First-principles data

Within r2SCAN+rVV10, C3H14FGe2InN2O7 [P-1] is found to have a slope of E$_g$ versus pressure of 80.5 meV/GPa, a computed hydrostatic deformation potential of the gap (dE_g/dlnV) of -2.02 eV, a computed slope of the minimum direct gap vs. ln(V/V$_0$) of -1.91 eV and a hydrostatic bulk modulus of 25.1 GPa. Within DFT-r2SCAN, Mg$_3$Ag$_4$ [I4/mmm] is found to have a free-carrier plasma energy without interband screening of 7.85 eV, a lowest plasmon energy of 7.83 eV, a −ε$_1$/ε$_2$ at 633 nm of 3.0, a fraction of incident sunlight absorbed by an opaque specimen of 17 %, a visible transmittance T$_{vis}$ at a film thickness of 10 nm of 42 % and a width of the hyperbolic region of 0.00 eV. Sc$_3$AuSi$_3$ [C2/m] was studied in DFT-r2SCAN, where its density of states at the Fermi level with spin-orbit coupling equals 0.44 per eV per atom. CaPd2Zn2 [I4/mmm] was studied in DFT-r2SCAN, where its mean atoms-in-molecules (AIM) charge on Ca equals 1.45 e, its mean atoms-in-molecules (AIM) charge on Pd equals -0.83 e and its mean atoms-in-molecules (AIM) charge on Zn equals 0.11 e. ErNiAl [P$\bar{6}$2m] was studied in DFT-r2SCAN, where its ΔH$_f$ equals -0.64 eV per atom. RbEuTe2O8 [C2/c] was studied in DFT-r2SCAN, where its mean atoms-in-molecules (AIM) basin volume for Rb equals 22.7 Å^3, its mean atoms-in-molecules (AIM) basin volume for Eu equals 15.0 Å^3, its mean atoms-in-molecules (AIM) basin volume for Te equals 8.8 Å^3 and its mean atoms-in-molecules (AIM) basin volume for O equals 13.6 Å^3. Ba$_2$Au$_6$GaGe [Immm] was studied in DFT-r2SCAN, where its computed band-gap energy equals 0.00 eV. Within DFT-r2SCAN, Rb$_3$Pa$_2$H$_2$O$_5$ [I4/mmm] is found to have a lightness (L*) of 39, a CIELAB red-green coordinate a* of 0.00, a CIELAB b* of -2 and a metric chroma C*$_{ab}$ of 2. TlSr$_2$YCl$_8$ [P2/m] was studied in DFT-r2SCAN, where its E$_g$ (r2SCAN, no SOC) equals 4.39 eV. PrMo$_2$SbO$_9$ [C2/c] was studied in DFT-r2SCAN, where its ΔH$_f$ equals -2.37 eV per atom. CeFe3B2 [Cmmm] was studied in DFT-r2SCAN, where its mean atoms-in-molecules (AIM) charge on Ce equals 1.20 e, its mean atoms-in-molecules (AIM) charge on Fe equals 0.11 e and its mean atoms-in-molecules (AIM) charge on B equals -0.76 e. Within DFT-r2SCAN, V$_4$FeRu$_3$ [Pmmm] is found to have a V 3d contribution to N(E$_F$) in states per eV per V atom of 1.35, a Fe 3d contribution to N(E$_F$) in states per eV per Fe atom of 0.43 and a Ru 4d contribution to N(E$_F$) in states per eV per Ru atom of 0.50. RbKEu2Bi2 [P4mm] was studied in r2SCAN+rVV10, where its computed band-gap energy equals 0.20 eV. Within r2SCAN+U, YNiF$_6$ [P$\bar{1}$] is found to have a hole effective mass along [1$\bar{1}$$\bar{1}$] of 1.5 m_e and a hole mass along an axis tilted 5° from [11$\bar{1}$] of 2.6 m_e. Within DFT-r2SCAN, Y$_3$IrSi$_2$ [Pnma] is found to have a minimum iridium–silicon bond distance d$_{min}$ of 2.48 Å and a minimum yttrium–iridium bond distance d$_{min}$ of 2.85 Å. La$_3$Rh$_8$Bi [R3m] was studied in DFT-r2SCAN, where its number of electrons in occupied 5d states per La atom equals 2.2, its mean energy of the filled lanthanum 5d states measured from the Fermi level equals -2.61 eV, its number of electrons in occupied 4f states per La atom equals 0.2, its mean energy of the filled lanthanum 4f states measured from the Fermi level equals -1.74 eV, its number of electrons in occupied 4d states per Rh atom equals 8.3 and its mean energy of the filled rhodium 4d states measured from the Fermi level equals -2.27 eV.